* LaCu2 in P6/mmm: LDA (VWN) N(E) within ~0.2 eV of E_F 0.611 states/eV per atom, average electron speed at the Fermi level 5.430 10⁵ m/s